DFT results

Task: estimate the r2SCAN+rVV10 result for the reaction Hf-O + H2 → Hf-H + H-O of one molecule with one Hf-O bond in amorphous-phase HfSiO4 (at one 2.24 Å bond picked as typical, with the attacked Hf bonded to 6 O, and the leaving O to 1 Si and 2 Hf at angles of 104° and 127° to the bond, at the transition state) (remark: a learned potential made the glass; the attacked bond doesn't fully break).
Answer: wavenumber of the imaginary mode with the remaining glass immobilised 173 cm⁻¹, r(Hf_attacked–O_leaving) 3.25 angstrom, Hf–H attack distance (target atom to the attacking atom of the molecule) 2.00 angstrom, distance between the molecule's attacking and transferred hydrogen atoms 1.27 angstrom and d(O_leaving–H_transferred) 1.04 angstrom

Q: What does r2SCAN+rVV10 give for the reaction Si-C + H2 → Si-H + H-C of one molecule with one Si-C bond in Si40O40N18C10H14 model of amorphous SiOCN with 11 at.% hydrogen (at one 1.98 Å bond picked for a low transition state, with the attacked Si bonded to 2 O, 1 N and 1 C, and the leaving C to 2 H and 2 Si at angles of 97°, 109° and 140° to the bond, at the transition state) (remark: the glass is a bond-switching model; other bonds change too)?
A: The wavenumber of the imaginary mode with the remaining glass immobilised is 1257 cm⁻¹, the r(Si_attacked–C_leaving) is 2.48 angstrom, the Si–H attack distance (target atom to the attacking atom of the molecule) is 1.72 angstrom, the distance between the molecule's attacking and transferred hydrogen atoms is 0.97 angstrom and the d(C_leaving–H_transferred) is 1.63 angstrom.

Q: What does r2SCAN+rVV10 give for the reaction Mg-O + H2O → Mg-OH + H-O of one molecule with one Mg-O bond in amorphous-phase MgAl2O4 (at one 2.14 Å bond picked for a low product, with the attacked Mg bonded to 5 O, and the leaving O to 2 Al and 2 Mg at angles of 106°, 116° and 130° to the bond, at the transition state) (remark: a learned potential made the glass; other bonds change too)?
A: The wavenumber of the imaginary mode with the remaining glass immobilised is 105 cm⁻¹, the r(Mg_attacked–O_leaving) is 3.53 angstrom, the Mg–O distance (attacked atom to the molecule's O) is 2.08 angstrom, the distance between the O of the molecule and the transferred H is 1.00 angstrom and the d(O_leaving–H_transferred) is 1.89 angstrom.

Q: What does r2SCAN+rVV10 give for the reaction Si-H + HBr → Si-Br + H2 of one molecule with one Si-H bond in hydrogenated amorphous silicon carbonitride (SiCN:H) with 39% H (modelled as Si36N22C28H54) (at one 1.5 Å bond picked for a low transition state, with the attacked Si bonded to 1 H, 2 N and 1 C, and the leaving H to 1 Si, at the transition state) (remark: the glass is a bond-switching model)?
A: The wavenumber of the imaginary mode with the remaining glass immobilised is 56 cm⁻¹, the r(Si_attacked–H_leaving) is 2.40 angstrom, the Si–Br distance (attacked atom to the molecule's Br) is 3.58 angstrom, the distance between the Br of the molecule and the transferred H is 2.28 angstrom and the separation between the leaving and transferred hydrogen atoms is 0.77 angstrom.

Q: What does r2SCAN+rVV10 give for the reaction B-N + NH3 → B-NH2 + H-N of one molecule with one B-N bond in Si28B24N54C8H10 model of amorphous SiBCN with 8 at.% hydrogen (at one 1.46 Å bond picked for a low transition state, with the attacked B bonded to 1 N and 2 C, and the leaving N to 1 B and 2 Si at angles of 98° and 130° to the bond, at the transition state) (remark: the glass is a bond-switching model; the attacked bond doesn't fully break)?
A: The wavenumber of the imaginary mode with the remaining glass immobilised is 1400 cm⁻¹, the r(B_attacked–N_leaving) is 1.62 angstrom, the B–N distance (attacked atom to the molecule's N) is 1.57 angstrom, the distance between the N of the molecule and the transferred H is 1.39 angstrom and the d(N_leaving–H_transferred) is 1.23 angstrom.

Task: estimate the r2SCAN+rVV10 result for the reaction Al-O + NH3 → Al-NH2 + H-O of one molecule with one Al-O bond in amorphous Al2O3 (at one 1.83 Å bond picked for a low transition state, with the attacked Al bonded to 5 O, and the leaving O to 3 Al at angles of 118° and 148° to the bond, at the transition state) (remark: a learned potential made the glass; other bonds change too).
Answer: wavenumber of the imaginary mode with the remaining glass immobilised 147 cm⁻¹, r(Al_attacked–O_leaving) 3.13 angstrom, Al–N distance (attacked atom to the molecule's N) 1.84 angstrom, distance between the N of the molecule and the transferred H 1.70 angstrom and d(O_leaving–H_transferred) 1.01 angstrom

Task: estimate the r2SCAN+rVV10 result for the reaction Al-O + H2O → Al-OH + H-O of one molecule with one Al-O bond in amorphous-phase Zr2Al2O7 (at one 1.82 Å bond picked as typical, with the attacked Al bonded to 5 O, and the leaving O to 1 Al and 2 Zr at angles of 108° and 136° to the bond, at the transition state) (remark: a learned potential made the glass; other bonds change too; the attacked bond doesn't fully break; a higher saddle may lie on the way).
Answer: wavenumber of the imaginary mode with the remaining glass immobilised 603 cm⁻¹, r(Al_attacked–O_leaving) 1.93 angstrom, Al–O distance (attacked atom to the molecule's O) 2.50 angstrom, distance between the O of the molecule and the transferred H 1.20 angstrom and d(O_leaving–H_transferred) 1.23 angstrom

Task: estimate the r2SCAN+rVV10 result for the reaction Si-CH3 + H2O → Si-OH + CH4 of one molecule with one Si-CH3 bond in hydrogenated amorphous silicon carbide (SiC:H) with 42% H (modelled as Si40C44H60) (at one 1.88 Å bond picked as typical, with the attacked Si bonded to 4 C, and the leaving C to 3 H and 1 Si at angles of 106°, 108° and 120° to the bond, at the transition state) (remark: the glass is a bond-switching model).
Answer: wavenumber of the imaginary mode with the remaining glass immobilised 945 cm⁻¹, r(Si_attacked–C_leaving) 2.34 angstrom, Si–O distance (attacked atom to the molecule's O) 1.91 angstrom, distance between the O of the molecule and the transferred H 1.09 angstrom and d(C_leaving–H_transferred) 1.48 angstrom

Task: estimate the r2SCAN+rVV10 result for the reaction Si-F + HBr → Si-Br + HF of one molecule with one Si-F bond in fluorinated silicate glass (SiOF) containing 7 at.% F (Si36F8O68 cell) (at one 1.57 Å bond picked as typical, with the attacked Si bonded to 1 F and 3 O, and the leaving F to 1 Si, at the transition state) (remark: the glass is a bond-switching model).
Answer: wavenumber of the imaginary mode with the remaining glass immobilised 418 cm⁻¹, r(Si_attacked–F_leaving) 1.83 angstrom, Si–Br distance (attacked atom to the molecule's Br) 2.55 angstrom, distance between the Br of the molecule and the transferred H 1.64 angstrom and d(F_leaving–H_transferred) 1.20 angstrom

Q: What does r2SCAN+rVV10 give for the reaction Si-CH3 + H2 → Si-H + CH4 of one molecule with one Si-CH3 bond in methyl-terminated OSG (SiCOH) with Me/Si ≈ 0.33 (Si30C10O55H30 cell) (transition structure for one typical scissile bond (originally 1.83 Å), attack at Si bearing 3 O and 1 C, leaving-group C attached to 3 H and 1 Si at 110°, 111° and 112° to the intact bond) (remark: the glass is a bond-switching model; other bonds change too)?
A: The wavenumber of the imaginary mode with the remaining glass immobilised is 1244 cm⁻¹, the r(Si_attacked–C_leaving) is 2.14 angstrom, the Si–H attack distance (target atom to the attacking atom of the molecule) is 1.66 angstrom, the distance between the molecule's attacking and transferred hydrogen atoms is 1.14 angstrom and the d(C_leaving–H_transferred) is 1.35 angstrom.

Q: What does r2SCAN+rVV10 give for the reaction Hf-O + H2O → Hf-OH + H-O of one molecule with one Hf-O bond in amorphous Hf2Si2O5N2 (at one 2.36 Å bond picked as typical, with the attacked Hf bonded to 6 O and 1 N, and the leaving O to 3 Hf at angles of 91° and 124° to the bond, at the transition state) (remark: a learned potential made the glass; other bonds change too)?
A: The wavenumber of the imaginary mode with the remaining glass immobilised is 305 cm⁻¹, the r(Hf_attacked–O_leaving) is 3.15 angstrom, the Hf–O distance (attacked atom to the molecule's O) is 2.19 angstrom, the distance between the O of the molecule and the transferred H is 1.22 angstrom and the d(O_leaving–H_transferred) is 1.19 angstrom.

Task: estimate the r2SCAN+rVV10 result for the reaction Al-N + NH3 → Al-NH2 + H-N of one molecule with one Al-N bond in amorphous-phase AlN (at one 2.06 Å bond picked for a low transition state, with the attacked Al bonded to 5 N, and the leaving N to 4 Al at angles of 99°, 116° and 137° to the bond, at the transition state) (remark: a learned potential made the glass; other bonds change too).
Answer: wavenumber of the imaginary mode with the remaining glass immobilised 545 cm⁻¹, r(Al_attacked–N_leaving) 2.24 angstrom, Al–N distance (attacked atom to the molecule's N) 2.63 angstrom, distance between the N of the molecule and the transferred H 1.21 angstrom and d(N_leaving–H_transferred) 1.35 angstrom